Crystal, Space group, System, Method, Remark, Result
TiCr3C2N2, "C2/m, #12", -, SevenNet-l3i5 (machine-learned potential), -, mean atomic volume 9.2 Å3/atom
RhNiP, "P4/nmm, #129", "Al_Ni, sublattice concentration 1/8", r2SCAN, -, "lattice constant a 3.503 Å; lattice constant c 5.906 Å; doped-site bond distance d_avg, averaged over the 12 nearest neighbours 2.542 Å; ΔV_atom/V_atom 1.949 %"
YIr4B4, P42/n, "S substituting for B, 1 in 16", LDA, doubtful: it includes the strain energy of another functional's geometry, energy of substitution 0.66 eV
ordered NbAs0.25P0.75, "Pc, #7", "neutral As_P (site 1 of 3), simulation box of 32 atoms", HSEsol+SOC, -, calculated maximum gap around the Fermi energy 0.245 eV
Hf2CoSn, "P21/m, #11", "(100) facet, 16.3 Å thick layer", r2SCAN, -, surface energy γ 1.39 J/m2
Hf2ZrRh, P4/mmm, "neutral Hf-on-Rh antisite, 32-atom cell", r2SCAN+SOC, -, density of states within about 0.4 eV of the Fermi energy 1.012 states/eV per atom
LiSb3O8, "P21/c, #14", "Mg_Li, sublattice concentration 1/4", HSE06, doubtful: it includes the strain energy of another functional's geometry, energy of substitution -1.08 eV
Ta4Pt4AlIn3, "P-43m, #215", -, PBEsol, -, formation energy from the elements -0.45 eV/atom
MgGa, "P-6m2, #187", "(11-20) facet, 7.9 Å thick layer", r2SCAN+SOC, -, density of states within about 0.2 eV of the Fermi energy 0.372 states/eV per atom
Pt2CuAl, "I4/mmm, #139", "(100) facet, 8.0 Å thick layer", r2SCAN+SOC, -, density of states within about 0.2 eV of the Fermi energy 0.419 states/eV per atom
In5Ga3Te4Se4, P3m1, -, r2SCAN+D3(BJ), -, lattice constant a 4.071 Å; lattice constant c 34.20 Å
MgRuAs, P4/nmm, "Mn substituting for Ru, 1 in 8", PBEsol, -, density of states within about 0.4 eV of the Fermi energy 0.508 states/eV per atom; spin polarization near the Fermi level -0.35 %; total magnetization of the cell 2.074 Bohr magnetons; highest spin moment of any atom 2.108 Bohr magnetons
Hf6PtBi, Pm-3, -, rev-vdW-DF2, -, density of states within about 0.4 eV of the Fermi energy 0.897 states/eV per atom
TlCrVI6, "P312, #149", "(11-20) facet, 14.2 Å thick layer", r2SCAN, -, conduction band minimum below the vacuum level 5.07 eV
ordered PbSi1.5Ge2.5, "Imm2, #44", -, r2SCAN, -, mass per unit volume 5.742 g/cm³; average nearest-neighbour interatomic distance 2.457 Å; lattice constant a 4.102 Å; unit cell dimension b 20.77 Å; lattice constant c 5.849 Å; mean separation ⟨d⟩ between silicon and its 4 closest neighbors 2.436 Å
Sc5Cu4Al, "P4/mmm, #123", "(101) facet, 12.6 Å thick layer", PBEsol, doubtful, density of states within about 0.2 eV of the Fermi energy 0.873 states/eV per atom
Sn7GeSi6, "R3m, #160", "In_Sn (site 6 of 7), sublattice concentration 1/21", HSE06, -, density of states within about 0.4 eV of the Fermi energy 0.077 states/eV per atom
HfTa4Ir5, "P4/mmm, #123", "(110) facet, 8.1 Å thick layer", r2SCAN, -, calculated VBM–CBM gap 0.00 eV
manganese(II) hexafluorotitanate, "Fm-3m, #225", -, HISS, -, net spin moment 0.62 μB/atom
Cu2InSn, Pmmn, "(001) surface, 21.3 Å film", HSE06, -, calculated VBM–CBM gap 0.00 eV
hexagonal ditantalum nitride, "P-31m, #162", "Br_N (site 1 of 2), sublattice concentration 1/9", rev-vdW-DF2, -, density of states within about 0.4 eV of the Fermi energy 0.531 states/eV per atom
coesite (silicon dioxide), "C2/c, #15", "Li_Si (site 1 of 2), sublattice concentration 1/8", WC, -, total magnetization of the cell 3 Bohr magnetons; highest spin moment of any atom 0.621 Bohr magnetons
Cd3Zn3S4Te2, Cm, -, LDA, -, calculated maximum gap around the Fermi energy 0.266 eV; calculated gap between the highest occupied and lowest unoccupied levels 0.266 eV
LaRuGe, "P4/nmm, #129", "neutral v_Ru, 24 atoms per supercell, pure elements as reference", HSE06, doubtful: it includes the strain energy of another functional's geometry, defect formation enthalpy ΔHf 1.84 eV